DFT results

We ran GGA-PBEsol on ordered LiAl0.25Ga0.75C [P-43m] and found that its bulk modulus B0 is 130 GPa.
We ran PET-OMAD-S (machine-learned potential) on AlAs [C2/m] and found that its highest phonon frequency at q = 0 for the cell used in the calculation is 381.5 cm⁻¹.
When BaSrHf2O6 [Cmmm] is calculated with SevenNet-0+D3(BJ) (machine-learned potential), the Voigt–Reuss–Hill shear modulus is 99.04 GPa, the isotropic Young's modulus in the Voigt–Reuss–Hill (VRH) scheme is 248.3 GPa, the highest phonon frequency at q = 0 for the cell used in the calculation is 793.1 cm⁻¹, the Hill-averaged Poisson ratio is 0.253, the speed of sound (longitudinal, polycrystalline) is 6.158 km s⁻¹ and the polycrystalline shear wave velocity is 3.539 km s⁻¹.
When NiPtSi2 [Pmc2_1] is calculated with GGA-PBE, the ΔHf is -0.59 eV atom⁻¹.
When a 2D slab of Bi3SbTe6 [Cm] (1 layer) is calculated with PBE+D3(BJ), the cleavage energy Ecl is 0.45 J m⁻².
When ordered GeS0.25Se0.25Te0.5 [Cm] is calculated with GGA-PBEsol, the shortest interatomic contact is 2.423 Å.
When a 2D slab of Sb2Ge3O9 is calculated with r2SCAN meta-GGA, the lattice constant a is 7.243 Å, the length of lattice vector b is 7.247 Å and the vertical distance between the top and bottom atoms is 4.810 Å.
When ordered MoS0.25Se1.75 [Pm] is calculated with GFN1-xTB (tight binding) (remark: doubtful: it relaxed to a cell whose proportions differ from the given one's by over 8%), the computed largest Eg near the Fermi energy is 0.941 eV and the computed HOMO-LUMO gap is 0.941 eV.
We ran RPBE+D3 on a 2D slab of Sb2S3 [C2/m] (1 layer) and found that its E_vac − E_VBM is 5.88 eV.
We ran GGA-PBE on the (001) surface of rock-salt InN [Fm-3m] (14.0 Å film) (remark: doubtful) and found that its electronic DOS in a window of about ±0.2 eV centered on the Fermi energy is 0.049 states/eV per atom.
When the (110) surface plane of xenotime-type ScPO4 (4.7 Å film) is calculated with GGA-PBE, the E_vac − E_CBM is 3.64 eV.
We ran HSE06@PBE on a 2D slab of W3S5Te [Cm] (2 layers) and found that its computed smallest direct gap is 1.719 eV.